formula & symmetry & system & functional & remark & result \\
\hline
NF3 & R3m & (11-20) surface & r2SCAN+rVV10 & - & E_surf 0.07 J/m2 \\
CuAuB₂Se₄ & I4̄, #82 & - & r²SCAN & - & magnetic moment per atom 0.00 μB/atom \\
W₂MnB₂ & Immm, #71 & - & r²SCAN & - & formation energy from the elements -0.38 eV per atom \\
Ti₃CN (011̄5) & R3m, #160 & - & PBEsol & - & E_surf 1.98 J/m2 \\
Be3P2 & P213 & carriers: electrons & full matrix elements in PBEsol, on HSE06's bands & - & electron mobility μe (full matrix elements) 21 cm²/(V s) \\
wurtzite-derived orthorhombic ZnSnN₂ (110) & Pna2₁, #33 & - & r²SCAN & may be polar & E_surf 1.60 J/m2 \\
Cu₂SiTe₃ & Pnma, #62 & - & r2SCAN+rVV10 & - & magnetic moment per atom 0.00 μB/atom \\
Au₃SbS₃ & R3c, #161 & temperature: 600, bands: hse06, carriers: electrons, doping: 19 & phonons at Γ and the response to a field (r2SCAN+rVV10) & - & static relative permittivity supplied to AMSET 14.3; effective polar optical phonon energy 18 meV \\
Cd7SiAs6 & P213 & - & r2SCAN+rVV10 & - & magnetic moment per atom 0.00 μB/atom \\
LiInSb₂ & Pca2₁, #29 & - & r2SCAN+rVV10 & - & formation energy from the elements -0.30 eV per atom \\
LiY2MgZrN4 & R3m & - & r²SCAN & - & formation energy from the elements -1.54 eV per atom \\
KTaO₃ & Pm3̄m, #221 & - & a fit to the RPA's screening (on r2SCAN's bands) & - & screening wavenumber 1.40 Å⁻¹ \\
CaAu₅ (110) & F4̄3m, #216 & - & r²SCAN & - & E_surf 0.91 J/m2 \\
PbSn₅O₁₂ & Cmmm, #65 & - & r2SCAN+rVV10 & - & formation energy from the elements -1.79 eV per atom \\
Dy₂MgPd₂ & P4/mbm, #127 & - & r²SCAN & - & ρ(300 K) 36.6 micro-ohm cm \\
YNiSi₂ & Cmcm, #63 & spin-orbit: if heavy & r²SCAN & - & r2SCAN electron-phonon resistivity at 300 K in the lowest-resistivity direction, including any SOC correction 14.65 micro-ohm cm; r2SCAN electrical resistivity anisotropy ratio (max/min, including any SOC correction) 1.92; phonon contribution to the resistivity at 77 K from Ziman's formula with the r2SCAN functional and any spin-orbit coupling (SOC) correction 2.13 micro-ohm cm; (1/ρ)(dρ/dT) of the phonon-limited resistivity at 300 K in r2SCAN with any SOC correction 0.388 % per K; τ_Drude (300 K, r2SCAN, SOC-corrected where applicable) 11.8 fs; unscreened free-carrier plasma energy (r2SCAN meta-GGA, any SOC correction included) 4.79 eV \\
BaCaPCl & R3m, #160 & - & r²SCAN & - & modulus of elasticity in shear 16 GPa; E 41 GPa \\
SrCa2LaIr & Cmcm & - & r²SCAN & - & ⟨ε2^inter⟩ (λ = 800–2500 nm) 31.1; average C_abs/V of a small sphere in water (λ = 700–1350 nm) 7.5 μm² per μm³; average C_abs/V of a small sphere in water (λ = 400–700 nm) 37.6 μm² per μm³ \\
MgNi₃O₄ & Pm3̄m, #221 & - & HSEsol & - & maximum local magnetic moment 1.65 Bohr magnetons; volume magnetization μ0M 0.00 T; magnetic energy difference ΔE = E_other − EFM (lowest-energy other order) -135 meV per magnetic atom \\
Sc2FeC2 & I4/mmm & - & r²SCAN & - & modulus of elasticity in shear 85 GPa; E 211 GPa \\
Hf3BN2 & Immm & (103) surface & r²SCAN & - & E_surf 1.66 J/m2 \\
Mg₂Cd₃Se₅ & I4̄m2, #119 & - & HSE06 & - & calculated bandgap 2.25 eV \\
Ca₉Sn₃O₂ & P3̄m1, #164 & - & r²SCAN & - & crystallographic density Dx 3.56 g/cm3; E_hull (compound itself excluded from the hull) 20 meV atom⁻¹; cohesive energy (E_coh) 3.88 eV per atom \\
Mn₂Fe₃Ni₃ & R3̄m, #166 & - & r²SCAN & - & magnetic moment per atom 2.36 μB/atom \\
ScMo₂ & P6₃/mmc, #194 & - & anisotropic Eliashberg theory in r2SCAN & - & anisotropic Eliashberg Tc (r2SCAN) 6.2 K \\
LiVO₃ & P2₁/c, #14 & - & r²SCAN & - & magnetic moment per atom 0.00 μB/atom \\
Ca₆CBi₂ & P4/mmm, #123 & - & r²SCAN & - & mean atomic volume 28.8 Å^3/atom \\
BaZn₂As₂ & Pnma, #62 & wavelength: 940, thickness: 600, diameter: 5, bias: 1.2, gap: HSE06, bands: hse06 & AMSET (on HSE06's bands) & - & electron mobility (μe) in the PD 97.2 cm²/(V s); photodiode hole mobility μh 94.8 cm²/(V s) \\
Pb₃SnGe₄Te₈ & Cm, #8 & - & r2SCAN+rVV10 & - & magnetic moment per atom 0.00 μB/atom \\
LiCu₂Sn & Pmmn, #59 & - & r²SCAN & - & incompressibility 83 GPa \\
HgGa₂Se₂ (0001) & P6₃/mmc, #194 & - & r2SCAN+rVV10 & - & E_surf 0.13 J/m2 \\
BaAg₈ & Imm2, #44 & - & PBEsol & - & magnetic moment per atom 0.00 μB/atom \\